First-principles data

formula	space group	theory	result
RbYNiS3	P21/m	r²SCAN+rVV10	mean Bader basin volume (Rb) 27.0 Å³; mean Bader basin volume (Y) 14.3 Å³; mean Bader basin volume (Ni) 12.2 Å³; mean Bader basin volume (S) 31.3 Å³
Al2TiI6Br2	C2/m	r²SCAN+U+rVV10 shifted to the HSE06 gap	onset of direct absorption at 1 per μm 3.90 eV; calculated onset above band gap 0.90 eV; onset of direct absorption at 10 per μm 4.64 eV; direct absorption at 589 nm 0.00 per μm; efficiency of an ideal solar cell 0.5 μm thick by direct absorption 0.4 %